DFT results

HfZrO4 in #7, (La_Hf–F_O) defect complex, polar orthorhombic phase, Hf and Zr in alternate (001) planes, charge -1, spin 1/2, on the O site with 1 Hf and 2 Zr at a mean 2.11 Å, about C1 symmetry, nucleus: Zr with 7 O at 2.07 to 2.21 Å, 3.31 Å from the atom with the most spin; r2SCAN on HSE06 geometries (remark: hardly checked against measurements for such a metal; much of the isotropic part may be the PAW potential's error; the isotropic part is numerically unsure by about 3 MHz; the orbital term is left out, and may be large; the isotropic part lacks core polarization; in a test radical the isotropic part was over 25% off the all-electron value); isotropic ⁹¹Zr hyperfine coupling a 19.0 MHz
monoclinic ZrO2 in #14, (F_O–C_O) defect complex, charge 0, spin 1/2, on the O site with 4 Zr at a mean 2.21 Å and the O site with 3 Zr at a mean 2.09 Å, about C1 symmetry, nucleus: Zr with 6 O at 2.08 to 2.26 Å and 1 C at 2.27 Å, 2.27 Å from the atom with the most spin; r2SCAN on HSE06 geometries (remark: this charge is never the stable one; the isotropic part is numerically unsure by about 3 MHz; the isotropic part lacks core polarization; in a test radical the isotropic part was over 25% off the all-electron value); isotropic ⁹¹Zr hyperfine coupling a -35.7 MHz